Simulation summary

transition-state theory on r2SCAN+rVV10 run on OH-terminated amorphous SiO₂ (4.1 OH nm⁻²), H2 adsorbed on a full inhibitor layer of methanesulfonic acid (bound by MeSO3H + OH* → CH3SO3* + H2O; 3.4 per nm²), 1.45 nm² surface unit cell (remark: this method missed its lab check on layers' densities and losses; one patch of a glass that a learned potential made; the slab has a lower form) finished: Arrhenius activation energy of molecular desorption at 250 °C = 0.00 eV, log10 of the pre-exponential for desorption of the adsorbed molecule without reaction, in s⁻¹, at 250 °C = 12.8, log10 of the rate coefficient for molecular desorption in s⁻¹ at 150 °C = 12.7, log10 of the rate coefficient for molecular desorption in s⁻¹ at 250 °C = 12.8, log10 of the rate coefficient for molecular desorption in s⁻¹ at 350 °C = 12.8, log10 of the rate coefficient for molecular desorption in s⁻¹ at 450 °C = 12.7